[GW (G0W0@HSE06)] tetragonal BeCdSe2 (I-42d, no. 122), magnesium replacing beryllium, 1 out of 8: calculated max. energy gap near E_F = 2.954 eV, calculated E_gap (HOMO-LUMO) = 2.954 eV